the (101)[010] symmetric tilt grain boundary in θ-CuAl2 was studied in GGA-PBEsol (remark: not checked against measurements; a lower structure may exist; sensitive to the k-points), where its GB energy equals 0.285 J m-2.
A defect pair of an iron dopant on a gallium site and a hydrogen interstitial defect in β-Ga$_2$O$_3$ (charge +1, spin 5/2, on the Ga site with 6 O at a mean 2.00 Å, about Cs symmetry, nucleus: O with 1 H at 1.05 Å, 2 Ga at 1.93 Å and 1 Fe at 2.16 Å, 2.16 Å from the atom with the most spin) was studied in HSE, where its l = 1 component of the spin population in the atom's PAW sphere equals 0.037 electrons.
a free-standing (001) slab of nonpolar orthorhombic (Pbcn) ZrO$_2$ with 4 cation layers (Miller indices referred to a 5.0 × 5.6 × 5.2 Å cell, clean surface) was studied in one-shot HSE06 on r²SCAN+rVV10 orbitals and geometries (remark: not checked against measurements; the Pbcn crystal isn't quite a minimum; the film left that phase as it relaxed, and what it became depends on the search; the k-mesh can miss a band edge), where its ionisation energy (mean of both faces) equals 7.98 eV, its electron affinity averaged over both surfaces equals 2.29 eV and its theoretical bandgap energy (counting any surface states) equals 5.69 eV.
Within r²SCAN+rVV10, the band of the bend of OH bonded to Si (the higher in wavenumber of 2 such; one mode per cell) at the reacting site after the step O-SiHCl2* + H2O → O-SiHCl(OH)* + HCl (earlier: SiHCl3 binds at O-H and loses Cl as HCl) on amorphous SiO$_2$ with 4.1 OH/nm² (simulation cell of 1.5 nm²) (remark: such values missed their lab check in r2SCAN+rVV10; one small patch, and a learned potential made the glass; the product may have lower forms) is found to have a harmonic normal-mode frequency of 1223 1/cm and a ν̃_harm with H replaced by ²H of 875 1/cm.
Within r²SCAN with HSE06 band edges, a barium dopant on a germanium site in zinc-blende GeSi (remark: not converged with the cell's size) is found to have a zero-phonon line energy E$_{ZPL}$ for capture of an electron by the defect with charge 0 of 0.55 eV, a structural relaxation energy after a defect of charge 0 captures an electron of 0.14 eV, an average phonon energy for electron capture in charge state 0 of 24 meV, a classical electron capture barrier ΔE$_b$ (initial charge 0) of 0.32 eV and a free-to-bound emission linewidth at 300 K (electron capture in charge state 0) of 0.20 eV.
Within optB88-vdW//rev-vdW-DF2, the reaction Ir(CH2CHCHCH2)(Cp)* → Ir(cyclo[CCHCHCHCH])(CH2CHCHCH2)* + H* on Ir(111) (remark: this method puts whole depositions too far uphill) is found to have a reaction energy relative to isolated adsorbed species, without coadsorbate interactions of -2.90 eV.
pseudomorphic Ag on Ta(110) was studied in GGA-PBEsol (remark: the same calculation in r2SCAN+rVV10 missed its lab check on wetting), where its energy change per atom on transferring metal from its unstrained bulk to monolayer 1 (negative when it wets) equals -0.42 eV, its incremental formation energy per atom of layer 2 vs. unstrained bulk metal equals -0.10 eV, its incremental formation energy per atom of layer 3 vs. unstrained bulk metal equals 0.07 eV, its change in surface free energy from the first ML at 0 K, with the metal chemical potential set to the bulk metal equals -0.88 J m-2, its cohesive energy per atom of the first monolayer on the substrate, including film–substrate bonding, vs. free atoms (positive = bound) equals 3.50 eV and its energy per film atom to move the first monolayer from on top of the substrate to just below its top layer equals 1.31 eV.
Within ωB97M-V//ωB97X-D3(BJ), the gas-phase EI fragmentation pathway Ni(OH)$_2$ + e⁻ → [Ni(OH)]⁺ + OH + 2e⁻ (remark: not checked against measurements) is found to have a minimum energy thermochemically required for the reaction at 0 K of 12.38 eV.
aqueous [Fe(NH3)6]³⁺ (octahedral, doublet) was studied in B3LYP-D4/C-PCM with 12 explicit outer waters, where its ⟨r(Fe–NH₃)⟩ equals 2.009 angstrom, its H-bond count with outer waters (solute as donor) equals 11 and its n$_{HB}$ accepted from outer-shell waters equals 0.00.
Within HSE, interstitial H in amorphous In-Ga-O with an In/Ga atomic ratio of 1/2 (remark: a learned potential made the glass; not checked against measurements; the RPA puts such levels lower in energy) is found to have an RMS deviation of the transition level E(+1/-1) from its site average (only the hydride considered at q = -1) of 0.20 eV.
Within HSE, a nitrogen dopant on an oxygen site in B4 ZnO (spin state with total moment 2 μB for defect charge +3 and 1 μB for defect charge +2) (remark: one charge is never the lowest (negative U); such values missed their lab check) is found to have an energy released on relaxing charge state +3 from the equilibrium geometry of charge state +2 to its own of 1.18 eV, a S$_{HR}$ in charge state +3, from the geometry of charge state +2 of 40, an effective phonon energy ħΩ in charge state +3, along the +3/+2 configuration coordinate of 26 meV, an energy released on relaxing charge state +2 from the equilibrium geometry of charge state +3 to its own of 1.36 eV, a S$_{HR}$ in charge state +2, from the geometry of charge state +3 of 43 and an effective phonon energy ħΩ in charge state +2, along the +3/+2 configuration coordinate of 29 meV.
A Ga atom (bonded to 5 O; 3.24 Å from the defect) at an O vacancy holding one H (charge -1; as H on metal; the missing O was bonded to 3 In; nearest metals In at 1.7 Å, In at 1.9 Å, In at 2.4 Å, Ga at 3.4 Å and In at 3.4 Å) in In-Ga-O in the amorphous phase (In:Ga at. ratio 1:1) was studied in r²SCAN (remark: such values missed their lab check; a learned potential made the glass; metals trap two of the electrons, and in HSE06 such forms are almost never as stable as charge +1), where its nuclear quadrupole coupling constant C_Q of ⁷¹Ga equals 18.2 MHz and its EFG tensor asymmetry equals 0.73.
Within PW6B95-D3(BJ)//ωB97X-D3(BJ), the prereaction complex for the ligand exchange RhF₆(g) + AlCl₃(g) → RhClF₅(g) + AlCl₂F(g) (on the quartet potential energy surface) (remark: not checked against measurements) is found to have a ΔH(298 K) relative to separated reactants of -249.5 kJ mol⁻¹.
layered hexagonal AlN alloyed with Y (16.7% of the cation sublattice), flat layers imposed (σ = 0, single SQS configuration, Al$_{40}$Y$_8$N$_{48}$) was studied in r²SCAN (remark: not checked against measurements), where its energy above the wurtzite phase equals 245.8 meV per formula unit.
CaSn (Cmcm, orthorhombic) (relaxed using the r2SCAN functional, c the shortest axis and b the longest) was studied in r²SCAN + spin-orbit coupling + Boltzmann transport with a constant relaxation time (remark: the same calculation in r2SCAN missed its lab check on Hall coefficients for a constant mean free path; a component's sign depends on the scattering that is assumed), where its ordinary R$_H$ at 295 K (H ∥ a, low-field limit, negative if electron-like) equals -8.29 ×10⁻¹⁰ m³/C, its weak-field ordinary Hall coefficient at 295 K with the magnetic field along the b axis equals 7.65 ×10⁻¹⁰ m³/C, its ordinary part of the weak-field Hall coefficient at 295 K for H//c (R$_H$ < 0 if electron-like) equals 0.731 ×10⁻¹⁰ m³/C and its low-field ordinary Hall constant at 295 K, averaged over field directions (positive if hole-like) equals 0.032 ×10⁻¹⁰ m³/C.
The reaction N-H* + MoF6 → N-MoF5* + HF (first ligand exchange) on NH$_2$/NH-terminated β-Si$_3$N$_4$(0001) (6.0 NH$_2$ nm⁻², 6.0 NH nm⁻²) (surface supercell of 1.50 nm²) was studied in transition-state theory on rev-vdW-DF2//r²SCAN+rVV10 (remark: r2SCAN+rVV10 missed its lab check on barriers; a lower path may exist), where its log10(rate/s⁻¹) per free site from the gas at 1 Torr, 100 °C equals -1.1, its log10(rate/s⁻¹) per free site from the gas at 1 Torr, 200 °C equals -0.8, its log10(rate/s⁻¹) per free site from the gas at 1 Torr, 300 °C equals -0.5, its log10(rate/s⁻¹) per free site from the gas at 1 Torr, 400 °C equals -0.3, its base-10 logarithm of the rate constant (s⁻¹) at 100 °C, with the adsorbed state as the initial state equals 1.2 and its base-10 logarithm of the rate constant (s⁻¹) at 200 °C, with the adsorbed state as the initial state equals 3.6.